According to HSE06-D3(BJ)//r2SCAN+rVV10, the reaction Cl* + H* → HCl(g) (recombinative desorption) at neighbouring atoms of two dimers in one row (Si-Cl and Si-H) on otherwise clean Si(001)-2×1, calculated in a cell of four dimers (1.18 nm² cell) (remark: r2SCAN+rVV10 missed its lab check on barriers; no saddle was found) has an activation energy of 2.67 eV. At the ωB97M-V//r2SCAN+rVV10 level, the reaction Mg-O-H* + HfCl4 → Mg-O-HfCl3* + HCl (next cycle's ligand exchange; following O-H* + MgCp2 → O-Mg(C5H5)* + CpH and then O-Mg(C5H5)* + H2O → O-Mg(OH)* + CpH; the grafted Mg is bonded to two O and one OH of the surface) on α-cristobalite SiO2(101) with 4.9 single Si-OH groups per nm² (in-plane supercell area 1.63 nm²) (remark: r2SCAN+rVV10 missed its lab check on barriers; other bonds change too; the reference surface relaxed to a lower form) shows an activation energy from the adsorbed state of 2.04 eV, an ETS − E(separated reactants) of -0.31 eV, an activation energy of the reverse reaction starting from the adsorbed products of 0.21 eV and an Ea,overall incl. desorption (largest energy increase from any state to a later one) of 2.22 eV. According to HSE06-D3(BJ)//r2SCAN+rVV10, the reaction O-H* + Ru(PhEt)(Et-chd) → O-Ru(Et-chd)(PhEt·H)* (Ru(PhEt)(Et-chd) = (1-ethyl-1,4-cyclohexadiene)(ethylbenzene)ruthenium) on amorphous HfO2 with 6.7 OH/nm² (in-plane cell area 1.19 nm²) (remark: r2SCAN+rVV10 missed its lab check on barriers; a lower path may exist; crowded by its periodic images; one patch of a glass that a learned potential made) has an activation barrier from the adsorbed state of 2.09 eV and an energy of the transition state with respect to the separated reactants of 0.44 eV. At the rev-vdW-DF2//r2SCAN+rVV10 level, the reaction H* + H* → H2(g) (recombinative desorption) at facing atoms of two dimer rows (Ge-H and Ge-H) on Si(001) 2×1 surface without co-adsorbates (in-plane supercell area 2.36 nm²) (remark: r2SCAN+rVV10 missed its lab check on barriers; a bare dimer is flat rather than buckled in some state; a state with two lone dangling bonds may have a lower, spin-polarized form) shows an activation energy of 1.64 eV and an activation energy of the reverse reaction starting from the adsorbed products of 0.27 eV.